Calculated properties

formula, system, theory, remark, "molecular adsorption energy, E(surface + molecule) − E(surface) − E(molecule) [eV]"
"methylated amorphous SiO2 (a model of SiOCH), with 2.8 Si-CH3 and 1.4 OH per nm²", "(tert-butylimido)tris(dimethylamido)tantalum adsorbed, 1.45 nm² cell", ωB97M-V//r2SCAN+rVV10, not checked against measurements; one patch of a glass that a learned potential made; the slab may have a lower form, -1.24